Calculated properties

We ran PBEsol on r2SCAN geometries on In in solid solution in hexagonal molybdenum phosphide (space group P$\bar{6}$m2, No. 187) (chemical potentials bounded by the elemental phases or spontaneous vacancy formation, competing compounds not considered) (remark: the same calculation in r2SCAN missed its lab check; this route is in doubt) and found that its equilibrium E$_{a}$ for Mo-vacancy-assisted diffusion from the ground-state site, Mo-rich is 8.34 eV and its Q (V_Mo mechanism, equilibrium, P-rich, from the most stable site) is 4.62 eV.

We ran optB86b-vdW on r2SCAN geometries on In in solid solution in cubic trimolybdenum silicide (space group Pm$\bar{3}$n, No. 223) (chemical potentials bounded by the elemental phases or spontaneous vacancy formation, competing compounds not considered) (remark: the same calculation in r2SCAN missed its lab check; this route is in doubt) and found that its equilibrium E$_{a}$ for Mo-vacancy-assisted diffusion from the ground-state site, Mo-rich is 6.25 eV and its Q (V_Mo mechanism, equilibrium, Si-rich, from the most stable site) is 4.22 eV.

We ran PBEsol on r2SCAN geometries on Li in solid solution in hexagonal molybdenum monocarbide (space group P$\bar{6}$m2, No. 187) (chemical potentials bounded by the elemental phases or spontaneous vacancy formation, competing compounds not considered) (remark: the same calculation in r2SCAN missed its lab check) and found that its equilibrium E$_{a}$ for Mo-vacancy-assisted diffusion from the ground-state site, Mo-rich is 10.07 eV and its Q (V_Mo mechanism, equilibrium, C-rich, from the most stable site) is 9.17 eV.

When Cr in solid solution in cubic Mo$_{3}$Al (space group Pm$\bar{3}$n, No. 223) (chemical potentials bounded by the elemental phases or spontaneous vacancy formation, competing compounds not considered) is calculated with RPBE on r2SCAN geometries (remark: the same calculation in r2SCAN missed its lab check; this route is in doubt), the equilibrium E$_{a}$ for Mo-vacancy-assisted diffusion from the ground-state site, Mo-rich is 5.96 eV and the Q (V_Mo mechanism, equilibrium, Al-rich, from the most stable site) is 5.65 eV.